First-principles data

Within HSE06-D3(BJ)//r2SCAN+rVV10 with a ωB97M-V cluster correction, the reaction O-MoCl4* + AlHMe2 → O-MoHCl3* + AlMe2Cl (ligand swap with a co-reactant; following O-H* + MoCl5 → O-MoCl4* + HCl; the grafted Mo is bonded to one O of the surface) on SiO<sub>2</sub>(101) surface (α-cristobalite) bearing 4.9 OH/nm² as single silanols (1.63 nm² cell) (remark: not checked against measurements; a lower path may exist) is found to have an activation barrier (from the adsorbed state) of 0.03 eV, a transition-state energy (relative to the separated reactants) of -1.77 eV, a reverse barrier (from the adsorbed products) of 0.41 eV and an overall barrier (largest rise from any state to a later one, desorption included) of 1.14 eV.
The reaction Cl* + H* → HCl(g) (recombinative desorption) with one atom from each of two neighbouring top atoms that aren't dimerised (SiH-Cl and SiH-H) on otherwise H-covered Si(001)-2×1 under +3.0% in-plane strain (2.51 nm² cell) was studied in r2SCAN+rVV10 (remark: this method missed its lab check on barriers; a lower path may exist), where its activation barrier equals 2.16 eV and its reverse barrier (from the adsorbed products) equals 1.28 eV.